Calculated properties

Compound	System	Method	Remark	Binding energy of occupied level 2 counted down from the HOMO, degenerate levels counted once [eV]	Binding energy of occupied level 3 counted down from the HOMO, degenerate levels counted once [eV]	Binding energy of occupied level 4 counted down from the HOMO, degenerate levels counted once [eV]	Binding energy of occupied level 5 counted down from the HOMO, degenerate levels counted once [eV]	Binding energy of occupied level 6 counted down from the HOMO, degenerate levels counted once [eV]	Binding energy of occupied level 7 counted down from the HOMO, degenerate levels counted once [eV]
gaseous SnH2(OMe2)	name: (dimethyl ether)dihydridotin	G0W0@ωB97X-D3(BJ)//ωB97X-D3(BJ)	not checked against measurements	10.1	11.6	13.2	14.6	14.9	15.2
gaseous AlCl3(NMe3)	name: trichloro(trimethylamine)aluminium	G0W0@ωB97X-D3(BJ)//ωB97X-D3(BJ)	not checked against measurements	11.4	11.6	11.7	12.5	12.9	14.4